intermetallic IrNiCu2Ag3 in Cm by HSE12 → DOS near E_F (about ±0.2 eV) 0.353 states/eV per atom
titanium palladium nickel germanide (TiPdNi2Ge2) in P4mm by DFT-HSE06 → DOS near E_F (about ±0.2 eV) 0.328 states/eV per atom, electron spin polarization in an energy window around E_F -3.82 %, G_VRH 50.65 GPa, VRH Young's modulus 137.1 GPa, single-crystal elastic constant C11 214.3 GPa, single-crystal elastic constant C12 117.2 GPa
intermetallic La2Ni4ZnGa3 in P-4m2, +1.2% strain applied along the [110] axis by DFT-PBEsol → DOS near E_F (about ±0.2 eV) 0.778 states/eV per atom, uniaxial stress (+ tensile, − compressive) 0.047 GPa
intermetallic TiW2Al5 in P4/mmm by HSE12s → DOS near E_F (about ±0.2 eV) 0.338 states/eV per atom
RbKMoCl4Br2 in C2, -2.4% strain applied along the [001] axis by DFT-PBEsol → DOS near E_F (about ±0.2 eV) 0.592 states/eV per atom, electron spin polarization in an energy window around E_F 100 %, largest single-site spin moment (m_max) 1.423 μ_B, ΔE vs. the undeformed cell 0.942 meV/atom, uniaxial stress (+ tensile, − compressive) -0.445 GPa
CaGa in Pnma by r²SCAN+D4 → DOS near E_F (about ±0.2 eV) 0.569 states/eV per atom
Y4SbTe3S in Cm by DFT-PBEsol → DOS near E_F (about ±0.2 eV) 0.247 states/eV per atom
intermetallic Mg3RuPd2Pb3 in P-62m by DFT-PBEsol → DOS near E_F (about ±0.2 eV) 0.477 states/eV per atom